DFT results

crystal & space group & case & method & result \\
\hline
m-zirconium(IV) oxide & - & La-Ca pair (LaZr–CaZr) & DFT-r2SCAN & metastable (−2/−3) charge transition level above the VBM 0.79 eV \\
hexagonal lanthanum sesquioxide & P$\bar{3}$m1 & vacancy-Y pair (VO–YLa) & DFT-r2SCAN & metastable (0/−1) charge transition level above the VBM 4.29 eV; metastable (−1/−2) charge transition level above the VBM 4.31 eV \\